Task: estimate the HSE06 result for SrGeN2(001) surface in P2_1/c, #14 (slab thickness = 5.2 Å).
Answer: electron affinity 1.55 eV

Q: What does PBEsol give for Pb2Sn2SeTe3(010) surface in C2/m, #12 (slab thickness = 4.4 Å)?
A: The electron affinity is 3.68 eV.

Q: What does PBEsol give for a (001) film of KMnO4 (about 11 Å thick)?
A: The electron affinity is 5.60 eV.

Q: What does r2SCAN give for Ba2CoB2O6(100) surface in C2/m, #12 (slab thickness = 8.3 Å) (remark: not the ground state)?
A: The electron affinity is 1.41 eV.

Q: What does LDA give for Cd2HgS2Te(100) surface in Imm2, #44 (slab thickness = 12.9 Å)?
A: The electron affinity is 4.73 eV.

Task: estimate the HSE06 result for Ba2InO3Cl(100) surface in P4/nmm, #129 (slab thickness = 8.4 Å).
Answer: electron affinity 2.69 eV

Task: estimate the r2SCAN+rVV10 result for a 2D slab of ZrSnS4 in C2/m, #12 (2 monolayers).
Answer: electron affinity 5.38 eV

Q: What does r2SCAN give for the (100) surface of Na2TlPO4 in I-42m (8.4 Å film)?
A: The electron affinity is 3.35 eV.